Simulation summary

Ni2Pt in Immm, orthorhombic, neutral platinum on the nickel site (Pt(Ni)), supercell size: 27 atoms by GGA-PBEsol (remark: doubtful) → total spin moment ms of the cell 15.85 μB